monoclinic Li4GdBiO6 (#5) by r²SCAN → mh* at 8° from [10−1] 2.3 m0, mh* at 11° from [101] 3.2 m0, effective hole mass parallel to b 9.9 m0
tetragonal Sr2CuO2I2 (#139) by r2SCAN+rVV10 → hole effective mass in the ab plane 0.44 m0
monoclinic RbNaYCl5 (#15) by r2SCAN+rVV10 → mh* at 2° from [10−1] 3.7 m0, effective hole mass parallel to b 6.6 m0, mh* at 7° from [101] 23 m0
orthorhombic Ba2CaTe3 (#70) by r2SCAN+rVV10 → effective hole mass parallel to b 0.63 m0, hole effective mass along a 0.67 m0, hole effective mass along the c axis 0.69 m0
monoclinic EuGa2(SeO3)4 (#10) by r²SCAN → hole effective mass along a 23 m0, hole effective mass perpendicular to the ab plane 49 m0
triclinic V4O5F7 (#1) by r2SCAN+U → m* of holes at 22° from the normal to (100) 16 m0, hole effective mass mh* at 21° from [010] 38 m0
orthorhombic CdH2SCl2 (#36) by r2SCAN+rVV10 → hole effective mass along a 1.7 m0, hole effective mass along the c axis 3.2 m0, effective hole mass parallel to b 9.7 m0
LaAlGe2O7 (P21/c) by r²SCAN → hole effective mass along a 1.5 m0, effective hole mass parallel to b 3.3 m0, hole effective mass perpendicular to the ab plane 30 m0